Calculated properties

With PBEsol, we obtain for GeBiTe2 (space group No. 166) (P2/m order with 50% unlike pairs) a N(E) within ~0.4 eV of EF of 0.451 states/eV per atom and an energy difference ΔE with respect to the R-3m ordered configuration of -0.004 meV per atom. Calculations on ordered In0.5Ga0.5Sb (space group No. 156) with PET-MAD-S 1.6 (machine-learned potential) yield a formation energy per atom of -0.20 eV atom⁻¹. Calculations on B2 CoGa (-3.6% uniaxial strain along [110], other dimensions held) with PET-OMAD-S (machine-learned potential) yield a lowest zone-center optical phonon frequency (negative if imaginary) of 231.6 cm⁻¹. With PET-OMat-S (machine-learned potential), we obtain for Hf3TaC4 (space group No. 166) (remark: without LO-TO splitting) a highest-frequency Γ mode without LO–TO splitting of 696 cm⁻¹.